## Au2GaAlSe4 [I-4]
r²SCAN+rVV10 results
theoretical density: 6.97 g cm⁻³